First-principles data

[PW91] Mg2CdIn2SiO8 (space group No. 8), -0.8% biaxial strain in the (001) plane: theoretical band gap = 1.49 eV
[PET-OMat-S (machine-learned potential)] Pd4Au3Ag2Sn3 (space group No. 164) (remark: without LO-TO splitting): highest optical phonon frequency at Γ = 146 1/cm
[GGA-PBE] WTiO4 (space group Cmmm), at 8 GPa: density of states N(E) averaged over approximately E_F ± 0.2 eV = 0.568 states/eV per atom
[GGA-PBEsol] Pr2O2S (space group No. 164): density of states N(E) averaged over approximately E_F ± 0.2 eV = 2.509 states/eV per atom, spin polarisation of the electronic states near the Fermi level = 100 %, largest local spin magnetic moment μ_spin = 1.848 μ_B
[GGA-PBE] RuBiFe2O6 (space group No. 146), at 3 GPa: density of states N(E) averaged over approximately E_F ± 0.2 eV = 0.527 states/eV per atom, spin polarisation of the electronic states near the Fermi level = -91.02 %, largest local spin magnetic moment μ_spin = 3.438 μ_B
[GGA-PBE] NbCrN2 (space group Pmm2): density of states N(E) averaged over approximately E_F ± 0.2 eV = 0.485 states/eV per atom, ⟨v_F⟩ = 2.561 10⁵ m/s
[GGA-PBEsol] Nb2VRe (space group No. 10), +2% uniaxial strain along [010]: maximum first-shell Re–neighbour separation r_max = 2.747 Å, average transverse strain = -0.696 %
[GGA-PBE] ordered RuGe0.75Si0.25 (space group No. 146), -1% biaxial strain in the (11-20) plane: length of lattice vector c = 8.249 Å, density = 9.571 g/cm3, avg. NN distance r_NN = 2.436 Å, smallest first-neighbour distance of germanium = 2.447 Å, maximum first-shell Ge–neighbour separation r_max = 3.070 Å, ε_⊥ (normal to the (11-20) plane) = 0.739 %
[PET-MAD-S 1.6 (machine-learned potential)] InGaTeSe (space group No. 10), +0.8% uniaxial strain along [001]: E_strained − E_unstrained = 0.228 meV atom⁻¹, uniaxial stress (+ tensile, − compressive) = 0.358 GPa
[HSEsol] Mg3Zn2CdTe6 (space group P31m): theoretical minimum direct band gap = 2.196 eV
[PET-OMAD-S (machine-learned potential)] Cd2HgS3 (space group No. 156): volume = 24.9 Å3/atom
[PET-OMat-S (machine-learned potential)] TiHf2Si6 (space group No. 21): lowest optical phonon frequency at Γ (imaginary shown as negative) = 87.47 1/cm